DFT results

[r²SCAN] a-SiO₂/a-HfO₂ heterostructure with a ternary oxide interlayer of 75 cation% Ti and 25 cation% U (remark: a learned potential made the glass): threshold shift = -0.180 V, added thickness = 2.88 Å, energy per cation from its crystalline oxide = 0.248 eV
[r2SCAN+rVV10] MAB phase Mn2AlB2 (space group Cmmm): density = 5.54 g/cm³, energy above competing phases = -10 meV/atom, cohesive energy = 5.07 eV/atom, states at Fermi level = 0.36 per eV per atom
[r2SCAN+rVV10 with HSE06 band edges] orthorhombic BaH₂ (001)/cubic AlSb (110) heterostructure: valence offset (film less substrate) = -1.63 eV, conduction offset (film less substrate) = 0.697 eV
[r2SCAN+rVV10] Fm-3m KF(100) on R-3c Al2O3(11-23): work of separation = 1.33 J/m², shortest distance across = 1.74 Å, interface dipole = -1.80 eV
[r2SCAN+rVV10] 4H SiC (101̄0) deposited on tetragonal ZnF₂ (110): work of separation = 2.57 J/m², shortest distance across = 1.62 Å, interface dipole = -0.738 eV
[r2SCAN+rVV10] Fm-3m ThN(100) on P4/nmm BaHfN2(001): shortest distance across = 2.77 Å, interface dipole = 1.68 eV
[r²SCAN] Ru3W on amorphous HfSiO4 (remark: a learned potential made the glass; this method failed a lab check: effective work function on HfO₂): effective work function = 4.55 eV
[r2SCAN+rVV10] Fm-3m RbH(100) on Fm-3m MgO(100), fit 2: work of separation = 0.289 J/m², shortest distance across = 2.24 Å, interface dipole = -1.10 eV
[r2SCAN+rVV10] hexagonal SrPd₅ (101̄0) deposited on fcc Cu (100), lattice match 2: work of separation = 3.34 J/m², shortest distance across = 2.38 Å, contact potential = 0.741 eV
[r2SCAN+rVV10 with HSE06 band edges] Pm-3m YZn(100) on I-42d CaGeN2(100), fit 2 (remark: this method failed a lab check: a barrier's change between two metals on one substrate): electron barrier = 1.69 eV, hole barrier = 2.32 eV
[r2SCAN+rVV10] cubic Ge (110) deposited on orthorhombic Sb₂S₃ (100): work of separation = 0.717 J/m², shortest distance across = 2.27 Å, interface dipole = 0.418 eV
[r2SCAN+rVV10 with HSE06 band edges] cubic ZrO₂ (111)/rhombohedral Ba₃As₂O₈ (0001) heterostructure: valence offset (film less substrate) = 0.531 eV, conduction offset (film less substrate) = -0.744 eV
[r2SCAN+rVV10] α-Al (111) deposited on pyrochlore Bi₂Ru₂O₇ (111), lattice match 3: shortest distance across = 1.79 Å
[r2SCAN+rVV10 with HSE06 band edges] orthorhombic GeSe (001)/trigonal Si₃N₄ (101̄0) heterostructure: valence offset (film less substrate) = 0.930 eV, conduction offset (film less substrate) = -3.88 eV
[r2SCAN+rVV10 with HSE06 band edges] trigonal Ge₂As₂Te₅ (0001)/tetragonal LaOCl (001) heterostructure: valence offset (film less substrate) = 3.38 eV, conduction offset (film less substrate) = -1.77 eV
[r2SCAN+rVV10] tetragonal Cu₂ZnGeS₄ (001) deposited on orthorhombic ZnGeN₂ (010): work of separation = 1.30 J/m², shortest distance across = 1.90 Å, interface dipole = -0.797 eV
[r2SCAN+rVV10 with HSE06 band edges] rhombohedral CdCN₂ (112̄0)/rhombohedral BaGeF₆ (112̄0) heterostructure: valence offset (film less substrate) = 4.80 eV, conduction offset (film less substrate) = -0.161 eV
[r2SCAN+rVV10 with HSE06 band edges] cubic K₂Pt (111)/rhombohedral MgPSe₃ (0001) heterostructure: valence offset (film less substrate) = 2.34 eV, conduction offset (film less substrate) = 1.16 eV
[r2SCAN+rVV10] cubic YPt₃ (100) deposited on cubic ScS (100): work of separation = 2.79 J/m², shortest distance across = 2.46 Å, contact potential = 2.66 eV
[r2SCAN+rVV10] hexagonal BaNiO₃ (112̄0) deposited on tetragonal Sr₄As₂O (001): work of separation = 1.31 J/m², shortest distance across = 1.89 Å, interface dipole = 0.920 eV
[r2SCAN+rVV10 with HSE06 band edges] tetragonal Cs₂HgO₂ (101)/tetragonal MgF₂ (100) heterostructure, lattice match 2: valence offset (film less substrate) = 7.54 eV, conduction offset (film less substrate) = 1.31 eV
[r2SCAN+rVV10] rhombohedral AlF₃ (101̄4) deposited on cubic InP (110): work of separation = 0.740 J/m², shortest distance across = 2.20 Å, interface dipole = 1.88 eV
[r2SCAN+rVV10 with HSE06 band edges] film of orthorhombic Nb₃B₄ (001) on rhombohedral NaYS₂ (0001) (remark: this method failed a lab check: a barrier's change between two metals on one substrate): electron barrier = 0.238 eV, hole barrier = 2.94 eV
[r2SCAN+rVV10] Cmc21 BaZnF4(110) on P-3m1 ThCu2P2(10-11): work of separation = 1.01 J/m², shortest distance across = 2.33 Å, interface dipole = 0.0298 eV
[r2SCAN+rVV10] hexagonal ScAl₃C₃ (0001) deposited on hexagonal GaN (0001)A, lattice match 2: work of separation = 3.57 J/m², shortest distance across = 2.01 Å, interface dipole = -0.664 eV
[r2SCAN+rVV10] cubic HfO₂ (110) deposited on monoclinic TaON (100): work of separation = 1.60 J/m², shortest distance across = 1.82 Å, interface dipole = -0.820 eV
[r2SCAN+rVV10] spinel Co₃O₄ (100) deposited on orthorhombic InGaN₂ (100) [wurtzite (11-20)]: work of separation = 3.08 J/m², shortest distance across = 1.86 Å, interface dipole = 0.283 eV
[r2SCAN+rVV10] F-43m SiGe(110) on Im-3 IrP3(110): work of separation = 2.51 J/m², shortest distance across = 2.34 Å, interface dipole = 0.377 eV
[r2SCAN+rVV10] hexagonal Dy (101̄0) deposited on tetragonal Ba₂ZrO₄ (001): shortest distance across = 2.17 Å, interface dipole = 3.06 eV
[r2SCAN+rVV10] film of Mo (110) on TaN-terminated tungsten carbide-structured TaN (101̄1): work of separation = 4.46 J/m², work of adhesion (at most twice the metal's surface energy) = 4.46 J/m², contact angle = 71.1 degrees, spacing = 2.02 Å
[r2SCAN+rVV10] hexagonal ZrB₂ (101̄1) deposited on monoclinic As₂Te₃ (001): shortest distance across = 2.01 Å, interface dipole = -0.302 eV
[r2SCAN+rVV10] F-43m BP(110) on F-43m CdSe(110), fit 2: work of separation = 0.713 J/m², shortest distance across = 2.15 Å, interface dipole = 1.03 eV